Computed values

PtSnSb in P2/m by r²SCAN => bare Drude plasma energy 4.88 eV, minimum unscreened plasma energy over polarizations 4.28 eV, lowest bulk plasmon energy 15.96 eV, total solar absorptance of an opaque surface 43 %, daylight transmittance of a 10 nm film 20 %, width of the photon-energy range with hyperbolic dispersion 0.00 eV
orthorhombic MgFeP in #62 by r²SCAN => net magnetic moment μ 0.00 μ_B/atom
trigonal magnesium arsenide by r²SCAN => V<sub>zz</sub> at the As nucleus 1.42 ×10²¹ V/m², EFG asymmetry parameter η at the As site 0.00, magnitude of C<sub>Q</sub>(As) 10.6 MHz, As NQR frequency ν<sub>NQR</sub> (highest line) 5.32 MHz
orthorhombic La<sub>3</sub>MgPt<sub>2</sub>AuIn<sub>2</sub> in #38 by r²SCAN => resistivity × MFP, worst axis 30.5 ×10⁻¹⁶ Ω m²